{"formula": "AlCr2O5", "sg": "Cmcm", "case": "(100) surface", "xc": "r²SCAN", "surface energy [J/m²]": 1.14}
{"formula": "cubic lutetium ruthenium germanide Lu3Ru4Ge13", "sg": "No. 223", "case": "(110) slab, another termination", "xc": "PBEsol", "surface energy [J/m²]": 1.32}
{"formula": "monoclinic B2C17N5", "sg": "No. 8", "xc": "r2SCAN+rVV10", "net moment [μB per atom]": 0.00}
{"formula": "La4NiBi3S", "sg": "R3m", "case": "(01-18) surface", "xc": "r²SCAN", "remark": "on the Ni side of (01−18), next to Ni, at a higher saddle than the lowest, with the bond at 1.22 Å", "transition-state energy for splitting H2 in r2SCAN [eV]": -0.70}
{"formula": "Sr2YTaO6", "sg": "P21/c", "xc": "r²SCAN", "static permittivity": 26.4, "lab value": "Sr(Y0.5Ta0.5)O3 (alloy, perovskite): static permittivity = 28 (ceramic, microwave frequency)"}
{"formula": "monoclinic rubidium sodium aluminum selenide RbNaAl2Se4", "sg": "No. 5", "xc": "HSE06", "computed band gap [eV]": 3.46}
{"formula": "orthorhombic LiNiCuZnSb2", "sg": "No. 24", "case": "(101) slab", "xc": "r²SCAN", "remark": "on (101), nearest to Ni", "barrier to splitting gaseous H2 in r2SCAN [eV]": 0.06}
{"formula": "Ba4Bi3", "sg": "I-43d", "xc": "r2SCAN+rVV10", "net moment [μB per atom]": 0.00}
{"formula": "Zr4Tl2C3", "sg": "R-3m", "xc": "r²SCAN", "density [g/cm³]": 8.87, "cohesive energy [eV/atom]": 6.27, "states at Fermi level [per eV per atom]": 0.294}
{"formula": "orthorhombic zirconium molybdenum cobalt silicide ZrMoCo2Si2", "sg": "No. 31", "xc": "r2SCAN+rVV10", "energy of formation [eV per atom]": -0.63}
{"formula": "cubic Ni", "sg": "No. 223", "xc": "r²SCAN", "net moment [μB per atom]": 0.71, "lab value": "Ni (Fm-3m): saturation moment per atom = 0.6 μB (bulk)"}
{"formula": "hexagonal cadmium hafnium zirconium nitride CdHf2Zr2N3", "sg": "No. 194", "xc": "r²SCAN", "density [g/cm³]": 10.00, "energy above competing phases [meV/atom]": 40, "cohesive energy [eV/atom]": 6.42, "states at Fermi level [per eV per atom]": 0.37}
{"formula": "orthorhombic scandium cobalt silicide ScCoSi2", "sg": "No. 63", "xc": "r²SCAN", "shear modulus [GPa]": 98.6, "Young's modulus [GPa]": 244}
{"formula": "trigonal titanium niobium nitride Ti3Nb2N6", "sg": "No. 164", "xc": "r²SCAN", "shear modulus [GPa]": 190, "Young's modulus [GPa]": 472}
{"formula": "Ba3TiO5", "sg": "P4/nmm", "xc": "r²SCAN", "energy of formation [eV per atom]": -3.02}
{"formula": "tetragonal indium tin selenide In4SnSe4", "sg": "No. 82", "xc": "r2SCAN+rVV10", "bulk modulus [GPa]": 26}
{"formula": "rhombohedral RhPd3Bi8 intermetallic", "sg": "No. 148", "case": "(3-1-21) slab", "xc": "r2SCAN+rVV10", "remark": "perhaps lowered by a distortion", "surface energy [J/m²]": 0.81}
{"formula": "tetragonal yttrium indium silicide Y16InSi11", "sg": "No. 81", "xc": "r²SCAN", "computed band gap [eV]": 0.00}
{"formula": "tetragonal chromium tin oxide Cr2SnO6", "sg": "No. 136", "xc": "r²SCAN", "volume [Å³ per atom]": 10.3}
{"formula": "orthorhombic magnesium cadmium telluride MgCdTe2", "sg": "No. 33", "xc": "r2SCAN+rVV10", "net moment [μB per atom]": 0.00}
{"formula": "trigonal lithium nickel aluminum silicide Li12Ni9Al26Si", "sg": "No. 164", "case": "(01-11) slab, spin-unpolarized", "xc": "r2SCAN+rVV10", "surface energy [J/m²]": 1.23}
{"formula": "tetragonal titanium tantalum vanadium oxide TiTa2V2O10", "sg": "No. 113", "case": "(110) slab", "xc": "PET-MAD", "adsorption energy of whole H2 by a learned potential, which relaxed the structures [eV]": -0.45}
{"formula": "Li3BiO4", "sg": "P42/mnm", "xc": "r2SCAN+rVV10", "energy of formation [eV per atom]": -1.72}
{"formula": "half-Heusler ScAuPb", "xc": "r2SCANh", "net moment [μB per atom]": 0.00}
{"formula": "cubic calcium nickel oxide Ca2Ni3O8", "sg": "No. 212", "xc": "r2SCAN+U+rVV10", "energy of formation [eV per atom]": -1.44}
{"formula": "monoclinic sodium cadmium aluminum sulfide NaCdAlS3", "sg": "No. 9", "xc": "HSE06", "computed band gap [eV]": 3.81}
{"formula": "rhombohedral calcium tin bromide Ca2SnBr6", "sg": "No. 166", "xc": "an estimate of Ce³⁺'s light (r2SCAN+U ΔSCF and a learned potential's force constants, scaled to measurement)", "estimated energy of Ce³⁺'s 5d-4f emission [eV]": 3.09}
{"formula": "CsAlTe2", "sg": "I-42d", "case": "(110) surface", "xc": "r2SCAN+rVV10", "surface energy [J/m²]": 0.34}
{"formula": "orthorhombic cesium zinc sulfide Cs2Zn3S4", "sg": "No. 72", "case": "Li_Zn defect", "xc": "the study of a defect (r2SCAN, against HSE06's band edges, with one trapped carrier's self-interaction removed)", "dopant's formation energy in mid-gap [eV]": -0.26}
{"formula": "hexagonal Hf4Ni3Pd9 intermetallic", "sg": "No. 187", "case": "(20-21) slab, spin-unpolarized", "xc": "r²SCAN", "surface energy [J/m²]": 2.07}
{"formula": "GaVO4", "sg": "P-1", "xc": "r2SCAN+U", "volume [Å³ per atom]": 12.5}
{"formula": "hexagonal zirconium copper germanide Zr5CuGe3", "sg": "No. 193", "xc": "r²SCAN", "energy of formation [eV per atom]": -0.74}